{"formula": "Ti5Si4(001) (P41212)/Au(100) (Fm-3m)", "xc": "r2SCAN+rVV10", "ideal work of separation (W_sep) [J m-2]": 3.15, "smallest cross-interface atomic separation [Å]": 2.40, "work function difference (Ti5Si4 minus Au) [eV]": -0.78}
{"formula": "Nb3Si2(100) (P4/mbm)/Fe2B(101) (I4/mcm)", "xc": "r2SCAN+rVV10", "ideal work of separation (W_sep) [J m-2]": 3.94, "smallest cross-interface atomic separation [Å]": 2.04, "work function difference (Nb3Si2 minus Fe2B) [eV]": -0.71}
{"formula": "Cr(110)–NaF(001) interface", "xc": "r2SCAN+rVV10", "remark": "this method failed a lab check: a work of adhesion's change between two substrates", "separation work [J m-2]": 0.41, "adhesion energy Wad (capped at twice the metal's surface energy) [J m-2]": 0.41, "θc [degrees]": 150}
{"formula": "P4/nmm SnO(001) on Pnma SrSnO3(010)", "xc": "r2SCAN+rVV10", "ideal work of separation (W_sep) [J m-2]": 0.85, "smallest cross-interface atomic separation [Å]": 2.08, "potential step due to the interface dipole [eV]": 0.34}
{"formula": "SnSe(100) (Pnma)/AgAlSe2(101) (I-42d)", "xc": "r2SCAN+rVV10", "ideal work of separation (W_sep) [J m-2]": 0.39, "smallest cross-interface atomic separation [Å]": 2.43, "potential step due to the interface dipole [eV]": -1.29}
{"formula": "ZrS2(0001) (P-3m1)/HfSe3(001) (P21/m)", "xc": "r2SCAN+rVV10", "ideal work of separation (W_sep) [J m-2]": 0.27, "smallest cross-interface atomic separation [Å]": 3.46, "potential step due to the interface dipole [eV]": 0.16}
{"formula": "CuZn(110) on ZnO(11−20) (wurtzite structure)", "xc": "r2SCAN+rVV10", "remark": "this method failed a lab check: a work of adhesion's change between two substrates", "separation work [J m-2]": 1.28, "adhesion energy Wad (capped at twice the metal's surface energy) [J m-2]": 1.28, "θc [degrees]": 102}
{"formula": "HfIr3(110) (Pm-3m)/PbTiO3(100) (P4mm)", "xc": "r2SCAN+rVV10", "remark": "this method failed a lab check: work of separation", "ideal work of separation (W_sep) [J m-2]": 2.05}